Simulation summary

Pt2Pd2Sn, (100) film, about 9 Å thick ({100} on the underlying tetragonal axes), with Ni for the outermost Pd by r²SCAN (remark: doubtful) → vacuum work function 4.59 eV
Au2Ag3, (100)-oriented slab, slab thickness of about 10 Å by HSEsol → vacuum work function 4.77 eV
Pd4Co3NiGe4 (I-42m, tetragonal) by MS-PBEl → N(E) within ~0.4 eV of E_F 0.495 states/eV per atom, spin polarisation in the vicinity of the Fermi level -51.49 %, largest atomic spin magnetic moment 1.295 μB
Ta5Cr (Cmmm, orthorhombic) by SevenNet-l3i5 (machine-learned potential) → volume per atom 17.5 Å3/atom